{"compound": "monoclinic Cs₂NiRhS₄", "space_group": "P2/m, No. 10", "system": "(1+1) SL", "method": "PET-OMat-S (machine-learned potential)", "bulk modulus K [GPa]": 56}
{"compound": "monoclinic CaZnP", "space_group": "C2/m, No. 12", "method": "PET-OMat-S (machine-learned potential)", "bulk modulus K [GPa]": 56}
{"compound": "CoAgPtNiAl4", "space_group": "Pmmm", "system": "1 + 1 superlattice", "method": "MACE-MPA-0 (machine-learned potential)", "bulk modulus K [GPa]": 162}
{"compound": "tetragonal Zr₃CuAuIn", "space_group": "P4/mmm, No. 123", "system": "(1+1) SL", "method": "PET-MAD-S 1.6 (machine-learned potential)", "bulk modulus K [GPa]": 97}
{"compound": "orthorhombic Y₂Cr₂In", "space_group": "Cmmm, No. 65", "method": "DFT (PBEsol)", "bulk modulus K [GPa]": 79}
{"compound": "tetragonal germanium disulfide (GeS₂)", "space_group": "I-42d, No. 122", "experiment": "GeS2 (amorphous): bulk modulus = 13.5 GPa", "method": "optB88-vdW", "remark": "doubtful: it relaxed to a cell whose proportions differ from the given one's by over 8%", "bulk modulus K [GPa]": 24}
{"compound": "orthorhombic MgCuAgSnTe₄", "space_group": "P222, No. 16", "system": "(1+1) SL", "method": "PET-MAD-S 1.6 (machine-learned potential)", "bulk modulus K [GPa]": 42}
{"compound": "monoclinic ZnSiSbAs", "space_group": "C2, No. 5", "system": "(3+3) SL", "method": "PET-OMat-S (machine-learned potential)", "bulk modulus K [GPa]": 55}
{"compound": "TaNbAsP", "space_group": "Pm", "system": "2 + 2 superlattice", "method": "PET-MAD-S 1.6 (machine-learned potential)", "bulk modulus K [GPa]": 164}
{"compound": "rhombohedral CoPtNiSi₃", "space_group": "R3m, No. 160", "method": "PET-OMat-S (machine-learned potential)", "bulk modulus K [GPa]": 148}
{"compound": "monoclinic V₂CoIrNi₂Si₆", "space_group": "Pm, No. 6", "system": "(1+1) SL", "method": "MACE-MPA-0 (machine-learned potential)", "bulk modulus K [GPa]": 153}
{"compound": "tetragonal Ta₂WTi", "space_group": "P4/mmm, No. 123", "method": "PET-OMat-S (machine-learned potential)", "bulk modulus K [GPa]": 171}